Simulation summary

DFT-HSE06 run on rhombohedral ordered PbS₀.₈Se₀.₂ in R3̄m finished: formation energy = -0.6 eV per atom
DFT-PBEsol run on cubic CaMgSi (calcium magnesium silicide) in F4̄3m finished: formation energy = -0.4 eV per atom
RPA@r²SCAN run on 2H delafossite AuAlO₂ finished: formation energy = -2.1 eV per atom
MACE-MPA-0 (machine-learned potential) run on monoclinic Pb₂Zn₂Se₃Te in C2 finished: formation energy = -0.5 eV per atom
DFT-PBEsol run on Ca2Cu2SbAs in P-6m2 finished: formation energy = -0.7 eV per atom
vdW-DF-cx run on Zn2Si2P2SbAs in C2 (remark: doubtful: it includes the strain energy of another functional's geometry) finished: formation energy = -0.1 eV per atom
DFT-r2SCAN run on Li3SbSe4 in I-42m finished: formation energy = -0.9 eV per atom
DFT-PBEsol run on RuAl5 in I4/mcm finished: formation energy = -0.3 eV per atom